First-principles data

With r2SCAN+rVV10, we obtain for a perovskite BaTiO3 supercell of 8 formula units with 1 Ti replaced by Al and 1 H added interstitially (lowest arrangement found, stress-free, space group P1) (remark: not checked against measurements) a max. O displacement from ideal site of 0.10 Å, an average bond length dav of H of 0.961 Å, a smallest nearest-neighbor distance around H of 0.961 Å and an effective coordination number of H of 1. Calculations on a perovskite cell of 8 SrZrO3 units with 4 of its zirconium atoms replaced by tin (one quasi-random cell, stress-free, space group P-1) with r2SCAN+rVV10 (remark: not checked against measurements) yield a max. O displacement from ideal site of 0.46 Å. Calculations on a perovskite cell of 8 SrZrO3 units with 1 of its strontium atoms replaced by zinc (stress-free, space group Pm) with r2SCAN+rVV10 (remark: not checked against measurements) yield a max. O displacement from ideal site of 0.83 Å.